Computed values

Crystal	Space group	Case	Theory	Result
K₂SeBr₆	No. 225	+2% uniaxial strain along [110]	DFT-LDA	ρ_calc 4.083 g/cm^3; mean nearest-neighbour (NN) spacing 2.772 Å; distance from selenium to the closest atom in its first coordination shell 2.543 Å; longest Se–X distance (X = first-shell neighbor) 2.549 Å; ⟨ε_⊥⟩ -0.626 %
MoNiSi₂ (molybdenum nickel silicide)	No. 31	-	GGA-PBE	ρ_calc 6.819 g/cm^3; mean nearest-neighbour (NN) spacing 2.384 Å; unit-cell parameter a 4.162 Å; lattice parameter b 5.186 Å; lattice constant c 4.757 Å; average of the 11 shortest interatomic distances from the Mo site 2.680 Å